First-principles data

Calculations on AlGa2Sb3 in #119 ([110], [001] shear strain component = +0.75%) with PBE yield a ⟨d_NN⟩ of 2.690 Å, a shortest Sb nearest-neighbour distance of 2.688 Å and a largest Sb–ligand distance in the first coordination shell of 2.698 Å. With PBE, we obtain for In4PAs2Sb in #160 ((0001) in-plane biaxial strain of -2.25%, no out-of-plane cell relaxation) a ⟨d_NN⟩ of 2.632 Å, a shortest P nearest-neighbour distance of 2.553 Å and a largest P–ligand distance in the first coordination shell of 2.610 Å. With PBE, we obtain for tetragonal perovskite barium titanate ((001) in-plane biaxial strain of +2%, no out-of-plane cell relaxation) a ⟨d_NN⟩ of 2.106 Å, a shortest Ba nearest-neighbour distance of 2.838 Å and a largest Ba–ligand distance in the first coordination shell of 3.028 Å. With PBEsol, we obtain for alpha-quartz silica in #152 (remark: doubtful) a ⟨d_NN⟩ of 1.617 Å and an average Si-site bond length (4 nearest neighbors) of 1.618 Å. Calculations on HgSiSb2 in #160 (lattice parameters set to PbSiSb2 values) with PBE+D3(BJ) yield a ⟨d_NN⟩ of 2.785 Å and an average Hg-site bond length (3 nearest neighbors) of 3.278 Å. Calculations on copper aluminum disulfide in #122 (lattice parameters set to CuAlSe2 values) with PBE yield a ⟨d_NN⟩ of 2.409 Å and an average S-site bond length (4 nearest neighbors) of 2.438 Å. With LDA, we obtain for hcp V in P63/mmc a ⟨d_NN⟩ of 2.543 Å, a lattice parameter a of 2.543 Å, a c lattice constant of 4.616 Å and an average V-site bond length (12 nearest neighbors) of 2.639 Å. With r²SCAN+rVV10, we obtain for MoW3Se4Te4 in #6 ([001], [010] shear strain component = +1.2%) a ⟨d_NN⟩ of 2.611 Å, a shortest Te nearest-neighbour distance of 2.690 Å and a largest Te–ligand distance in the first coordination shell of 2.819 Å. With PBEsol, we obtain for Nb3Ta3CN5 in #8 ((001) in-plane biaxial strain of +1.6%, no out-of-plane cell relaxation) a ⟨d_NN⟩ of 2.199 Å, a shortest N nearest-neighbour distance of 2.184 Å and a largest N–ligand distance in the first coordination shell of 2.250 Å. With PBEsol, we obtain for NaTiNBr in R3m (+2% biaxial strain in the (11-20) plane, other dimensions held) a ⟨d_NN⟩ of 2.373 Å, a shortest Na nearest-neighbour distance of 2.611 Å and a largest Na–ligand distance in the first coordination shell of 2.643 Å. Calculations on an isolated sheet of TeMoO6 (lattice parameters set to WMoO6 values) with LDA (remark: doubtful) yield a ⟨d_NN⟩ of 1.828 Å, a vertical height h between the lowest and highest atoms of 6.369 Å and an average Te-site bond length (5 nearest neighbors) of 1.918 Å. Calculations on an isolated sheet of germanium selenide with PBE yield a ⟨d_NN⟩ of 2.540 Å, a vertical height h between the lowest and highest atoms of 2.607 Å, a lattice parameter a of 3.979 Å, a unit-cell parameter b of 4.269 Å and an average Ge-site bond length (5 nearest neighbors) of 2.852 Å. With PBEsol, we obtain for an isolated sheet of LaLuTe6 (isotropic in-plane strain of -2.4%) a ⟨d_NN⟩ of 3.053 Å, a vertical height h between the lowest and highest atoms of 9.322 Å, a shortest Te nearest-neighbour distance of 2.972 Å and a largest Te–ligand distance in the first coordination shell of 3.354 Å. Calculations on manganese(II) fluoride in #136 (lattice parameters set to NiF2 values) with r²SCAN yield a ⟨d_NN⟩ of 1.965 Å and an average Mn-site bond length (6 nearest neighbors) of 2.002 Å. Calculations on MgHgCd3S5 in Cm (on the lattice of MgHgZn3S5) with PBEsol yield a ⟨d_NN⟩ of 2.379 Å and an average Cd-site bond length (4 nearest neighbors) of 2.404 Å. Calculations on FeCo2CSn in #123 ((001) in-plane biaxial strain of +1.5%, no out-of-plane cell relaxation) with PBE yield a ⟨d_NN⟩ of 2.109 Å, a shortest Fe nearest-neighbour distance of 1.947 Å and a largest Fe–ligand distance in the first coordination shell of 1.947 Å. Calculations on CdBaF2Cl2 in #166 with PBEsol (remark: doubtful) yield a ⟨d_NN⟩ of 2.454 Å, a c lattice constant of 20.08 Å and an average Cd-site bond length (2 nearest neighbors) of 2.360 Å. With PBE, we obtain for a sheet of InSbTe3 (+1.5% biaxial strain in its plane) a ⟨d_NN⟩ of 2.994 Å, a vertical height h between the lowest and highest atoms of 7.139 Å, a shortest Te nearest-neighbour distance of 2.950 Å and a largest Te–ligand distance in the first coordination shell of 3.263 Å. Calculations on fcc silver (+3.6% strain along the [110] axis, no transverse cell relaxation) with PBE yield a ⟨d_NN⟩ of 2.933 Å, a shortest Ag nearest-neighbour distance of 2.933 Å and a largest Ag–ligand distance in the first coordination shell of 3.039 Å. With PBE, we obtain for GaAlSc2O6 in #146 ((0001) in-plane biaxial strain of +3.6%, no out-of-plane cell relaxation) a ⟨d_NN⟩ of 1.998 Å and a shortest O nearest-neighbour distance of 1.936 Å. Calculations on V3Ti3C2N4 in #12 ((001) in-plane biaxial strain of +2.4%, no out-of-plane cell relaxation) with PBE yield a ⟨d_NN⟩ of 2.052 Å, a shortest Ti nearest-neighbour distance of 2.055 Å and a largest Ti–ligand distance in the first coordination shell of 2.226 Å. Calculations on Hg6S5Se in #115 (lattice parameters set to Cd6S5Se values) with PBEsol yield a ⟨d_NN⟩ of 2.533 Å and an average Hg-site bond length (4 nearest neighbors) of 2.541 Å. Calculations on InSbSe2 in #156 (lattice parameters set to AuSbSe2 values) with PBE yield a ⟨d_NN⟩ of 2.730 Å and an average In-site bond length (4 nearest neighbors) of 2.798 Å. With PBEsol, we obtain for AuInSTe in I212121 (on the lattice of AgInSTe) a ⟨d_NN⟩ of 2.564 Å and an average Au-site bond length (4 nearest neighbors) of 2.610 Å.